Compound & Symmetry & Case & Theory & Remark & Result \\
\hline
Al6P5Sb & C2 & - & PBEsol+D3(BJ) & doubtful & hole mass (harmonic mean over directions) 0.317 m_e \\
CaNbB4 & P6/mmm, hexagonal & (11-20) facet, 6.2 Å slab & HSE12s & - & density of states within about 0.2 eV of the Fermi level 0.348 states/eV per atom \\
Ca2In8Ga & Cmmm, orthorhombic & Ge_In (site 3 of 3), substituted fraction x = 1/24 & r²SCAN & - & substitution energy 0.49 eV \\
Mg2SiO4 & P-3m1, trigonal & Ga_Si, substituted fraction x = 1/6 & r²SCAN & - & substitution energy 5.91 eV \\
spinel Mg2VO4 & - & Li_V, substituted fraction x = 1/4 & GGA-PBEsol & - & substitution energy 2.10 eV \\
BeAg2SnSe4 & I-4, tetragonal & (100) facet, 5.9 Å slab & GGA-PBEsol & - & ionization potential 5.34 eV \\
ScAuIn5 & P4/mmm, tetragonal & neutral In_Au, 28 atoms/cell & r²SCAN & - & mean outward shift of the defect site's first shell of neighbours 0.084 Å; largest shift of a host atom 0.100 Å \\
YCo4Sn6 & I-42m, tetragonal & (001) facet, 13.9 Å slab & r2SCAN+rVV10 & - & work function 4.83 eV \\
Cs2InBr5 & I4mm, tetragonal & - & r²SCAN & doubtful & hole mass (harmonic mean over directions) 1.994 m_e \\
HfTa2Nb2C5 & R-3m, rhombohedral & W_Ta, substituted fraction x = 1/8 & GGA-PBEsol & - & substitution energy 1.66 eV \\
hexagonal WC & P-6m2, hexagonal & - & OFR2 & - & density of states within about 0.4 eV of the Fermi level 0.162 states/eV per atom \\
NbW2MoTe8 & Pmm2 & - & rev-vdW-DF2 & doubtful: the average over energy may be far from the value at the Fermi level itself, and can even change the other way & density of states within about 0.4 eV of the Fermi level 0.389 states/eV per atom \\
Cs4K3RbCd8Sb4As4 & P1 & - & GGA-PBEsol & - & formation energy -0.39 eV/atom \\
ordered HfS0.5Se1.5 & P21/m, monoclinic & two-dimensional crystal, layer count 2 & r2SCAN+D3(BJ) & - & cleavage energy 0.36 J/m2 \\
HfZrSn2S8 & I-4m2, tetragonal & neutral Hf_i, 24-atom supercell, referenced to the pure elements & r²SCAN & - & formation energy -1.07 eV \\
ordered Hf0.5Zr0.5Ga & I41md, tetragonal & (110) facet, 5.4 Å slab & HISS & - & computed band gap 0.00 eV \\
Y2RuAgC & P4/mmm, tetragonal & Cd_Ag, substituted fraction x = 1/6 & HSE & - & substitution energy -0.21 eV \\
Sc2CuNi5Ge & Cm, monoclinic & - & DFT-LDA & - & computed band gap 0.00 eV \\
MnFeAs & F-43m, cubic & Mo_Mn, substituted fraction x = 1/8 & r²SCAN & doubtful & density of states within about 0.4 eV of the Fermi level 0.558 states/eV per atom; spin polarisation near the Fermi level 87.60 %; net spin moment of the cell 15 μB; largest spin moment on one atom 3.541 μB \\
BaCa3Mg4Bi8 & I4mm & - & GGA-PBEsol & - & formation energy -0.58 eV/atom \\
SiN2 & Pa-3 & Au substituting for Si, 1 in 8 & vdW-DF2 & - & substitution energy 7.36 eV \\
YPtGa4 & Cmcm, orthorhombic & (110) facet, 12.2 Å slab & GAM & - & density of states within about 0.2 eV of the Fermi level 0.397 states/eV per atom \\
V5Se2S2 & C2/m & (001) surface, 12.9 Å film & DFT-LDA & - & density of states within about 0.2 eV of the Fermi level 0.905 states/eV per atom \\
LaY2O4I & P4/mmm, tetragonal & - & HSE & - & volume 19.1 Å³/atom \\